Calculated properties

Task: estimate the r2SCAN meta-GGA result for RuV4S8 (P63/mmc).
Answer: average QTAIM atomic volume of Ru 13.7 Å^3, average QTAIM atomic volume of V 9.1 Å^3 and average QTAIM atomic volume of S 19.6 Å^3

Task: estimate the r2SCAN + spin-orbit coupling result for GeOSe (I212121).
Answer: spin-orbit-induced spin splitting in the valence band 8 meV, k-linear spin-splitting coefficient of the valence band 0.15 eV Å, spin splitting of the conduction band 0.00 meV and spin-splitting parameter α of the conduction band 0.08 eV Å

Task: estimate the r2SCAN+U result for the barium manganese iron fluoride BaMnFeF7 (P21/c).
Answer: K/μ 2.77, longitudinal sound velocity vL 4.34 km/s, transverse wave speed cT 2.15 km/s, Debye velocity 2.41 km/s, Debye temperature θD 299 K and minimum lattice thermal conductivity 0.83 W/mK

Q: What does r2SCAN meta-GGA give for the lutetium chromium silicide LuCr2Si2 (I4/mmm)?
A: The absolute value of the nuclear quadrupole coupling constant of chromium is 9.79 MHz, the highest NQR transition frequency for Cr is 4.89 MHz, the Si-site Vzz is 1.41 ×10²¹ V/m² and the asymmetry parameter of the electric field gradient at Si is 0.00.

Q: What does r2SCAN+U give for AcNiReO6 (P312)?
A: The absolute value of the nuclear quadrupole coupling constant of oxygen is 1.30 MHz and the highest NQR transition frequency for O is 0.386 MHz.

Task: estimate the r2SCAN meta-GGA result for the calcium rhodium phosphide Ca5Rh19P12 (P-62m).
Answer: mean net atomic charge of Ca from Bader analysis 1.40 e, mean net atomic charge of Rh from Bader analysis -0.22 e and mean net atomic charge of P from Bader analysis -0.24 e

Task: estimate the r2SCAN meta-GGA result for CaAs2O6 (P-31m).
Answer: average electron effective mass 0.49 mₑ

Task: estimate the r2SCAN meta-GGA result for the La-Rh-Al compound LaRh2Al10 (Cmcm).
Answer: ε2^inter(0.5 eV) 70, ε2^inter(0.75 eV) 56, ε2^inter(1 eV) 45, ε2^inter(1.25 eV) 40, ε2^inter(1.5 eV) 35 and ε2^inter(2 eV) 33